DFT results

Q: What does r2SCAN+rVV10 give for NbMoNi6 (P-6m2) (1 + 1 superlattice) (remark: doubtful: it includes the strain energy of another functional's geometry)?
A: The formation energy from the elements is -0.12 eV per atom.